First-principles data

Calculations on interstitial Ti in monoclinic HfO2 (space group P21/c) (in its lowest form at each charge) with HSE06 (remark: not checked against measurements) yield a (3+/4+) level relative to the valence band maximum of 2.20 eV, a dε(+4/+3)/dP, referenced to the VBM of -28 meV/GPa and a linear pressure coefficient of E_CBM − ε(+4/+3) of 28 meV/GPa.
With DD-r2SCAN, we obtain for Os_Zr in baddeleyite (ZrO2) (M_tot = 2 μ_B at q = +2, M_tot = 3 μ_B at q = +1) a (+/2+) level relative to the valence band maximum of 1.59 eV and a (+/2+) level's depth below the conduction band minimum of 4.42 eV.
Calculations on Ta_C in zinc-blende SiC with HSE06 (remark: spin-orbit coupling matters here, and is left out; less sure for a partly filled d or f shell) yield a (+/3+) level relative to the valence band maximum of 0.81 eV and a (+/3+) level's depth below the conduction band minimum of 1.42 eV.
With HSE06, we obtain for the O_i-H_i complex in beta-Si3N4 (space group P63/m) (M_tot = 0 μ_B at q = +1, M_tot = 1 μ_B at q = 0) (remark: one charge is never the lowest (negative U)) a (0/+) level relative to the valence band maximum of 1.25 eV and a (0/+) level's depth below the conduction band minimum of 4.51 eV.